Simulation summary

Crystal  Symmetry  Case  Functional  Result  experiment
Sc2HfSi  #194  -  r²SCAN  highest magnetic moment on any atom 0.49 μ_B; magnetisation μ0M 0.35 T; Fermi-level spin polarization magnitude 36 %; energy gain of the FM state over the most stable alternative spin configuration 5 meV per magnetic atom  -
MgV8O20  #6  -  PBEsol+DMFT at 600 K  proportion of states on the magnetic ions at the poorer edge of the DMFT band gap, defined as 0 if the gap is absent or set by a broad band 17 %; DMFT quasiparticle weight Z 0.00  -
NaBaAlWO6  #1  (10-1) surface plane  r²SCAN  γ_surf 0.9 J m⁻²  -
CuOs2O6  Immm  -  r²SCAN+U  atomic volume 11 Å³/atom  -
NiGe2O5  #1  -  r²SCAN+U  net magnetization 0.0 μ_B/atom  -
vanadium(III) oxide  #60  -  r²SCAN+U  calculated density 5.06 g/cm³  V2O3 (R-3c): density 4.87 g/cm³ (293 K)
PtRh2Se5  #2  -  r²SCAN+rVV10  calculated density 8.46 g/cm³; formation energy ΔEcp relative to the most competing phases 19 meV/atom; crystal binding energy relative to isolated atoms 4.38 eV per atom; total DOS at the Fermi energy 0.11 per eV per atom  -
AgAs3  I-42d  -  r²SCAN+rVV10  calculated density 5.72 g/cm³; formation energy ΔEcp relative to the most competing phases 187 meV/atom; crystal binding energy relative to isolated atoms 2.90 eV per atom; total DOS at the Fermi energy 0.03 per eV per atom  -
Ti2Ta3Nb4WS16  #187  -  r²SCAN+rVV10  formation enthalpy -1.4 eV per atom  -
V6ZnSn  P4/mmm  -  r²SCAN  formation enthalpy -0.1 eV per atom  -
TaFe3Ru4  #187  -  r²SCAN  elastic shear modulus 83 GPa; Young modulus 221 GPa  -
alpha-potassium nitrate  -  (010) surface plane  r²SCAN+rVV10  γ_surf 0.3 J m⁻²  -
Rb13Fe17O32  #82  -  HSE  calculated min. direct gap 2.78 eV; calculated density 4.09 g/cm³; formation energy ΔEcp relative to the most competing phases 38 meV/atom  -
Ca5GeP2  #63  -  r²SCAN  calculated density 2.68 g/cm³; formation energy ΔEcp relative to the most competing phases 22 meV/atom; crystal binding energy relative to isolated atoms 3.72 eV per atom; total DOS at the Fermi energy 0.03 per eV per atom  -
InAlSn3N4  #156  -  r²SCAN+rVV10  atomic volume 20 Å³/atom  -
Ba2SrAl2N4  #69  -  r²SCAN  calculated density 5.05 g/cm³; formation energy ΔEcp relative to the most competing phases 187 meV/atom; crystal binding energy relative to isolated atoms 4.54 eV per atom  -